Nb<sub>2</sub>Ru<sub>3</sub>Zn<sub>2</sub> in #12; r2SCAN meta-GGA; imaginary part of the dielectric constant due to interband transitions at 3 eV: 34; imaginary part of the dielectric constant due to interband transitions at 5 eV: 12
Rh<sub>2</sub>SnTi<sub>2</sub> in #127; r2SCAN meta-GGA; imaginary part of the dielectric constant due to interband transitions at 3 eV: 21; imaginary part of the dielectric constant due to interband transitions at 5 eV: 10
Co<sub>2</sub>LaZn<sub>5</sub> in #71; r2SCAN meta-GGA; imaginary part of the dielectric constant due to interband transitions at 0.5 eV: 85; imaginary part of the dielectric constant due to interband transitions at 0.75 eV: 61; imaginary part of the dielectric constant due to interband transitions at 1 eV: 56; imaginary part of the dielectric constant due to interband transitions at 1.25 eV: 43; imaginary part of the dielectric constant due to interband transitions at 1.5 eV: 33; imaginary part of the dielectric constant due to interband transitions at 2 eV: 23
BaLaRh4 in F-43m; r2SCAN meta-GGA; imaginary part of the dielectric constant due to interband transitions at 3 eV: 17; imaginary part of the dielectric constant due to interband transitions at 5 eV: 8.7
CaCdPd in #62; r2SCAN meta-GGA; imaginary part of the dielectric constant due to interband transitions at 0.5 eV: 70; imaginary part of the dielectric constant due to interband transitions at 0.75 eV: 52; imaginary part of the dielectric constant due to interband transitions at 1 eV: 28; imaginary part of the dielectric constant due to interband transitions at 1.25 eV: 18; imaginary part of the dielectric constant due to interband transitions at 1.5 eV: 17; imaginary part of the dielectric constant due to interband transitions at 2 eV: 13
LuAg2 in I4/mmm; r2SCAN meta-GGA; imaginary part of the dielectric constant due to interband transitions at 3 eV: 11; imaginary part of the dielectric constant due to interband transitions at 5 eV: 5.9
Cu<sub>6</sub>MgZn<sub>6</sub> in #71; r2SCAN meta-GGA; imaginary part of the dielectric constant due to interband transitions at 3 eV: 8.2; imaginary part of the dielectric constant due to interband transitions at 5 eV: 4.3
Mg<sub>3</sub>Pt<sub>2</sub> in #71; r2SCAN meta-GGA; imaginary part of the dielectric constant due to interband transitions at 0.5 eV: 23; imaginary part of the dielectric constant due to interband transitions at 0.75 eV: 16; imaginary part of the dielectric constant due to interband transitions at 1 eV: 14; imaginary part of the dielectric constant due to interband transitions at 1.25 eV: 16; imaginary part of the dielectric constant due to interband transitions at 1.5 eV: 12; imaginary part of the dielectric constant due to interband transitions at 2 eV: 7.8
Ge<sub>2</sub>In<sub>5</sub>Sr<sub>4</sub> in #10; r2SCAN meta-GGA; imaginary part of the dielectric constant due to interband transitions at 0.5 eV: 38; imaginary part of the dielectric constant due to interband transitions at 0.75 eV: 33; imaginary part of the dielectric constant due to interband transitions at 1 eV: 25; imaginary part of the dielectric constant due to interband transitions at 1.25 eV: 26; imaginary part of the dielectric constant due to interband transitions at 1.5 eV: 20; imaginary part of the dielectric constant due to interband transitions at 2 eV: 15
C<sub>20</sub>H<sub>20</sub>AsF<sub>6</sub>O<sub>4</sub>S<sub>8</sub> in #2; r2SCAN+rVV10; imaginary part of the dielectric constant due to interband transitions at 3 eV: 2.1; imaginary part of the dielectric constant due to interband transitions at 5 eV: 2.3
Ag<sub>2</sub>La<sub>3</sub>Mg<sub>9</sub> in #71; r2SCAN meta-GGA; imaginary part of the dielectric constant due to interband transitions at 3 eV: 8.4; imaginary part of the dielectric constant due to interband transitions at 5 eV: 3.8
Y4In5Ga2 in P2/m; r2SCAN meta-GGA; imaginary part of the dielectric constant due to interband transitions at 3 eV: 17; imaginary part of the dielectric constant due to interband transitions at 5 eV: 6.3